tetragonal In3CuAs2Se2 (space group P-4m2) by hybrid DFT (HSE06) -> theoretical band-gap energy 0.45 eV
Ta7Al (space group Cmmm) by hybrid DFT (HSE06) -> theoretical band-gap energy 0.00 eV
CsNaMg2As2 (space group P4mm) by hybrid DFT (HSE06) -> theoretical band-gap energy 1.41 eV
tetragonal BeSe (space group P4_2/mnm) by SCAN -> theoretical band-gap energy 3.28 eV; vs measured: BeSe (F-43m): band gap = 4.0 eV
NaLiAg2Sr2S4 (space group Cm) by HISS+SOC -> theoretical band-gap energy 3.09 eV
Ni2GeO6 (space group C2/m) by evGW0@r2SCAN -> theoretical band-gap energy 2.86 eV
tetragonal Zn2CuRu (space group P4/mmm) by hybrid DFT (HSE06) -> theoretical band-gap energy 0.00 eV
monoclinic Hf2In2O7 (space group C2/m) by DFT (r2SCAN) -> theoretical band-gap energy 3.24 eV